First-principles data

tetragonal PbTiO3(100)/palmierite-type Sr3V2O8(0001) junction
functional: r²SCAN+rVV10 with HSE06 band edges
valence offset (film less substrate): 1.53 eV
conduction offset (film less substrate): -0.847 eV

trigonal GeO2(10-11)/cubic BAs(110) junction
functional: r²SCAN+rVV10 with HSE06 band edges
valence offset (film less substrate): -3.51 eV
conduction offset (film less substrate): 0.165 eV

body-centered tetragonal In(001) on top of cubic Mo3Ga(100)
functional: r²SCAN+rVV10
work of separation: 2.72 J/m²
shortest distance across: 2.66 Å
contact potential: -0.211 eV

Ca(001) in contact with KBr(001)
functional: r²SCAN+rVV10 with HSE06 band edges
electron barrier: 0.650 eV

hexagonal Nb2AlC(0001)/tetragonal Cu2ZnGeSe4(101) interface
functional: r²SCAN+rVV10 with HSE06 band edges
remark: this method failed a lab check: a barrier's change between two metals on one substrate
electron barrier: -0.120 eV
hole barrier: 0.915 eV

hexagonal TiSe(10-10)/fluorite CaF2(111) interface
functional: r²SCAN+rVV10 with HSE06 band edges
remark: this method failed a lab check: a barrier's change between two metals on one substrate
electron barrier: 2.52 eV
hole barrier: 6.97 eV

orthorhombic SrSn(001)/hexagonal MoS2(0001) interface, fit 2
functional: r²SCAN+rVV10 with HSE06 band edges
remark: this method failed a lab check: a barrier's change between two metals on one substrate
electron barrier: 0.369 eV
hole barrier: 1.08 eV

I4/mmm NbGa3(001) on Fm-3m CaF2(110)
functional: r²SCAN+rVV10
shortest distance across: 2.41 Å
interface dipole: 1.70 eV

Nd2ScSi2 in P4/mbm, (111) surface
functional: r²SCAN
surface energy: 1.37 J/m²

Ag(001) on PbWO4(101) (scheelite structure)
functional: r²SCAN+rVV10
remark: this method failed a lab check: a work of adhesion's change between two substrates
work of separation: 0.510 J/m²
work of adhesion (at most twice the metal's surface energy): 0.513 J/m²
contact angle: 127 degrees

hexagonal Zr(0001) on top of tetragonal CuAlSe2(101)
functional: r²SCAN+rVV10
remark: this method failed a lab check: work of separation
work of separation: 2.22 J/m²

Sc6SiS4 in Cmcm
functional: r²SCAN
formation energy: -1.72 eV per atom